First-principles data

Ca4AlCo3O10 (Cm) was studied in HSEsol, where its magnetic moment per atom equals 0.44 μB/atom.
As measured, LiTaO3 (R3c) has a bulk modulus of 125.9 GPa (single crystal, 298 K, constant E, Reuss value from measured single-crystal elastic constants). ferroelectric lithium metatantalate (R3c, no. 161) was studied in PET-OMAD-S (machine-learned potential), where its K0 equals 128 GPa.